First-principles data

clean C54-TiSi2(001), surface Ti atom (bonded to 8 Si, and to F of the adsorbate; 0.1 Å above the adsorbate-free surface's top heavy atom; one of 2 alike) beside reacted F2 (split into 2 × F (on Ti)), coverage 0.64 per nm²
functional: PBEsol ΔSCF on r²SCAN+rVV10 geometries
remark: its lab check passed, but had no case like this; the thin slab distorts; the surface is metastable, as it has a lower form; its calibration, in a metal, may not carry over; other products may be lower
Ti 2p3/2 binding energy (referenced to the Fermi level, calibrated to one measured line): 454.45 eV

bare, unpassivated (110) RuAl, Ti atom (in Cl3Ti; bonded to 3 Cl, and to Ru and 2 Al of the surface) of reacted TiCl4 (split into Cl3Ti (on Al and Ru) and Cl (on Al and Ru)), coverage 1.00 per nm²
functional: PBEsol ΔSCF on r²SCAN+rVV10 geometries
remark: its lab check passed, but had no case like this; its calibration, in a metal, may not carry over; other products may be lower; less sure for a transition metal in a compound
Ti 2p3/2 binding energy (referenced to the Fermi level, calibrated to one measured line): 454.60 eV

gaseous titanium tetrabromide (TiBr4), Ti atom (bonded to 4 Br), isolated molecule
functional: r²SCAN ΔSCF on r²SCAN+rVV10 geometries
remark: its calibration, in a metal, may not carry over; less sure for a transition metal in a compound
Ti 2p3/2 photoelectron peak position on a vacuum-referenced binding-energy scale calibrated with one experimental line: 464.14 eV

bare TiN(100), surface Ti atom (bonded to 5 N, and to O of the adsorbate; 0.5 Å above the adsorbate-free surface's top heavy atom) beside the adsorbed product of the step RuO4 → RuO3* + O*, coverage 0.86 per nm²
functional: r²SCAN ΔSCF on r²SCAN+rVV10 geometries
remark: its lab check passed, but had no case like this; may be in another magnetic state; its calibration, in a metal, may not carry over; the product may have lower forms; may include a change of magnetic state
Ti 2p3/2 binding energy (referenced to the Fermi level, calibrated to one measured line): 454.61 eV

metal-insulator-metal stack (amorphous HfO2, TiN(001) electrodes, O excess of 5.2 atoms/nm²), Ti atom (bonded to 5 O at 1.77 to 2.49 Å and 1 N at 2.23 Å; bonded to the added O; 2.0 Å into the amorphous HfO2 from the electrode's outer plane) at interstitial O (1.5 Å into the amorphous HfO2 from the electrode's outer plane) in a stack
functional: r²SCAN ΔSCF
remark: atoms' shifts narrowly missed their lab check; one small model of the interface; the stack has a lower, rebuilt form; includes a wider rearrangement of the stack; atoms move off their sites; a final state screened by an electron from the metal, up to 1 eV under the poorly screened one
Ti 2p3/2 binding energy relative to the Fermi level, calibrated to one measured line: 456.79 eV
Ti 2p binding energy shift with respect to the average peak position within the electrode without the defect: 1.74 eV

HfO2/SiO2 (both amorphous) between (001)-oriented TiN electrodes with O added at an areal density of 1.7 nm⁻², Ti atom (bonded to 1 O at 2.05 Å and 5 N at 2.06 to 2.15 Å; in the electrode's outer plane against the amorphous HfO2) in a stack
functional: LAK ΔSCF on r²SCAN geometries
remark: atoms' shifts narrowly missed their lab check; one small model of the interface
Ti 2p3/2 binding energy relative to the Fermi level, calibrated to one measured line: 455.25 eV
Ti 2p binding energy shift relative to the average peak position in the electrode interior: 0.25 eV

pristine (101) facet of anatase TiO2, surface Ti atom (bonded to 5 O, and to Cl of the adsorbate; 0.7 Å below the adsorbate-free surface's top heavy atom; one of 3 alike) beside the adsorbed product of the step MoO2Cl* → MoO2* + Cl* (earlier: MoO2Cl2 dissociates at its bond to Cl), coverage 0.86 per nm²
functional: PBEsol ΔSCF on r²SCAN+rVV10 geometries
remark: its lab check passed, but had no case like this; its calibration, in a metal, may not carry over; the product may have lower forms; less sure for a transition metal in a compound
Ti 2p3/2 BE (vs. E_vac of the adsorbate-free surface, one-point calibration to experiment): 463.05 eV

α-Al2O3 (0001) (hydroxylated, bridging OH: 15.3 nm⁻²), Ti atom (in Cl2Ti; bonded to 2 Cl, and to 3 O of the surface) of the adsorbed product of the step O-H* + O-TiCl3* → (O)2TiCl2* + HCl (earlier: TiCl4 binds at O-H and loses Cl as HCl), coverage 0.73 per nm²
functional: PBEsol ΔSCF on r²SCAN+rVV10 geometries
remark: its lab check passed, but had no case like this; its calibration, in a metal, may not carry over; the product may have lower forms; less sure, as electrons probably drifted into a level that the hole pulls down; less sure for a transition metal in a compound
Ti 2p3/2 BE (vs. E_vac of the adsorbate-free surface, one-point calibration to experiment): 461.12 eV